amorphous SiO2 with 4.1 OH per nm², (cyclopentadienyl)tris(dimethylamido)hafnium adsorbed on a full inhibitor layer of benzotriazole (bound by benzotriazole + OH* → C6H4N3* + H2O; 2.1 per nm²), less one molecule per cell,, 1.45 nm² cell by r2SCAN+rVV10 (remark: one patch of a glass that a learned potential made; the reference layer relaxed to a lower form; the slab has a lower form) => d_min(H_molecule–O_surface) 2.25 Å, h(Hf) of the precursor above the uppermost heavy atom of the unperturbed layer 0.8 Å, adsorbate net charge from Bader analysis 0.04 e